Calculated properties

At the HSE06 level, the (Oᵢ–Zr_In) defect complex in cubic In₂O₃ (charge 0, spin 1/2, on the In site with 6 O at a mean 2.19 Å, about C1 symmetry, nucleus: In with 6 O at 2.10 to 2.23 Å, 2.1 Å from the atom with the most spin) (remark: this charge is never the stable one) shows an indium-115 quadrupole coupling constant eQV_zz/h of 188 MHz, an EFG asymmetry parameter η of 0.33, a Voronoi spin population of the atom of -0.006 electrons, a s-orbital spin population in the atom's PAW sphere of -0.003 electrons and a p contribution to the site's PAW-sphere spin magnetisation of -0.004 electrons.